Mg2SnO4 (C2/m), +0.75% uniaxial strain along [100] by DFT (LDA) → hole conductivity effective mass (directional harmonic mean) 2.401 mₑ
Mg2Zn2S3Se (R3m) by DFT (LDA) → hole conductivity effective mass (directional harmonic mean) 0.559 mₑ